{"formula": "Na₂Ca₃PbO₆", "sg": "C2/m", "xc": "DFT-r2SCAN", "energy separation ΔE to the next valence band [eV]": 0.00}
{"formula": "CsLiTiS₃", "sg": "Cmcm", "xc": "DFT-r2SCAN", "volume per atom [Å³ per atom]": 24.1}
{"formula": "(B₂H₄Br₂)(H₂)", "sg": "P-1", "xc": "r²SCAN+rVV10", "energy separation ΔE to the next valence band [eV]": 0.15}
{"formula": "Cs₂SrCrI₆", "sg": "C2/m", "xc": "r²SCAN+U+rVV10", "saturation magnetic polarisation Js [T]": 0.11}
{"formula": "Ba₂InHfO₆", "sg": "Fm-3m", "xc": "DFT-r2SCAN", "Ba 5d partial density of states at the Fermi level per eV per Ba atom": 0.034, "In 5s partial density of states at the Fermi level per eV per In atom": 0.001, "In 5p partial density of states at the Fermi level per eV per In atom": 0.016, "Hf 5d partial density of states at the Fermi level per eV per Hf atom": 0.017, "O 2p partial density of states at the Fermi level per eV per O atom": 0.88}
{"formula": "Li2Mn2CrO6", "sg": "P21", "xc": "r²SCAN+U", "average QTAIM atomic volume of Li [Å³]": 3.2, "average QTAIM atomic volume of Mn [Å³]": 7.2, "average QTAIM atomic volume of Cr [Å³]": 7.8, "average QTAIM atomic volume of O [Å³]": 13.5}
{"formula": "ZrNbSi", "sg": "Pnma", "xc": "DFT-r2SCAN", "imaginary dielectric function ε2 (interband only) at 0.5 eV": 56, "imaginary dielectric function ε2 (interband only) at 0.75 eV": 47, "imaginary dielectric function ε2 (interband only) at 1 eV": 38, "imaginary dielectric function ε2 (interband only) at 1.25 eV": 30, "imaginary dielectric function ε2 (interband only) at 1.5 eV": 27, "imaginary dielectric function ε2 (interband only) at 2 eV": 22}
{"formula": "Li₄Bi₂O₅", "sg": "P-1", "xc": "DFT-r2SCAN", "me* at 5° from b [mₑ]": 1.1, "effective electron mass at 15° to the ab-plane normal [mₑ]": 1.2, "electron effective mass at 20° from the a axis [mₑ]": 4.0}
{"formula": "Pr₄O₄Se₃", "sg": "Amm2", "xc": "DFT-r2SCAN", "electron density-of-states effective mass [mₑ]": 0.73, "CB effective density of states at 300 K [per cm³]": 1.6e+19, "CB1–CB2 separation [eV]": 1.32, "effective mass of holes [mₑ]": 0.66, "hole density-of-states effective mass [mₑ]": 1.4, "effective valence band density of states (300 K) [per cm³]": 4.3e+19}
{"formula": "La₂Au₄Ga₃Al", "sg": "P-4m2", "xc": "DFT-r2SCAN", "Al quadrupolar coupling magnitude [MHz]": 4.39, "highest zero-field quadrupole resonance frequency of the Al nuclei [MHz]": 1.32}
{"formula": "SnP2O6", "sg": "P21/c", "xc": "r²SCAN+rVV10 shifted to the HSE06 gap", "photon energy hν at the 1 per micron onset of direct absorption [eV]": 5.68, "calculated absorption onset energy minus bandgap [eV]": 0.14, "photon energy hν at the 10 per micron onset of direct absorption [eV]": 5.81, "α_dir(589 nm) [per μm]": 0.00, "theoretical maximum power conversion efficiency of a 0.5 μm thick solar cell from direct absorption [%]": 0.0}
{"formula": "La2Cu3AgGe4", "sg": "P-4m2", "xc": "DFT-r2SCAN", "volume-normalised absorption cross-section of a small spherical particle in water over 400–700 nm [μm²/μm³]": 16, "volume-normalised absorption cross-section of a small spherical particle in water over 700–1350 nm [μm²/μm³]": 7.4}
{"formula": "CaIn₂Te₄", "sg": "Cccm", "xc": "r²SCAN+rVV10 shifted to the HSE06 gap", "calculated absorption onset energy minus bandgap [eV]": 0.67, "photon energy hν at the 10 per micron onset of direct absorption [eV]": 2.42, "α_dir(589 nm) [per μm]": 0.71, "theoretical maximum power conversion efficiency of a 0.5 μm thick solar cell from direct absorption [%]": 12.8}
{"formula": "CsGeTaS5", "sg": "P-1", "xc": "r²SCAN with spin–orbit coupling", "spin-orbit-induced spin splitting in the valence band [meV]": 0.00, "k-linear spin-splitting coefficient of the valence band [eV Å]": 0.00, "CB spin splitting [meV]": 0.00, "conduction-band spin-splitting coefficient α [eV Å]": 0.00}
{"formula": "Sc3Ni3Ga", "sg": "Cmcm", "xc": "DFT-r2SCAN", "average Bader charge of Sc [e]": 1.48, "average Bader charge of Ni [e]": -1.30, "average Bader charge of Ga [e]": -0.53}
{"formula": "Pt₈Ga₂Si", "sg": "C2/m", "xc": "DFT-r2SCAN", "L* (CIELAB colour)": 80, "a* value": 0.00, "b* (CIELAB color)": 3, "C* (CIELAB color)": 4}